First-principles data

- tetragonal AgTiHf (#129): MACE-MPA-0 (machine-learned potential) ΔHf -0.05 eV per atom
- K2MgGeSeS3 (Cm): PBEsol ΔHf -1.04 eV per atom
- tetragonal GaInAg2S4 (#121): r2SCAN ΔHf -0.61 eV per atom
- trigonal Ga2Tl2S3Te (#156): r²SCAN+D3(BJ) ΔHf -0.39 eV per atom